reaction HI* → H* + I* on Ni-terminated δ-Ni2Si(100) (axes b < a < c) precovered with 6.7 I per nm², 1.05 nm² cell | harmonic transition-state theory on optB88-vdW//rev-vdW-DF2 (remark: the same calculation in rev-vdW-DF2 missed its lab check on clean surfaces' barriers; the barrier may be too high, as the path starts above the reactants' lowest state; any barrier to entering the layer is left out; the saddle is mainly another motion than the bond's breaking) | log10 of the reactive sticking probability at 300 °C, assuming no blocking by the layer -0.2
interstitial O atom in the vicinity of the a-Al₂O₃/a-In₃GaZn₂O₈ interface, 2.8 Å into the amorphous In3GaZn2O8 from interface 1, bonded to 1 In + 1 O + 1 Zn at charge +2, bonded to 1 Al + 2 In + 1 Zn at charge -2 | HISS (remark: one site in one model; a metastable level in HSE06; its depth differs with its charge; the same calculation in HSE06 missed its lab check) | (-1/-2) charge transition level above the VBM of amorphous In₃GaZn₂O₈ 1.19 eV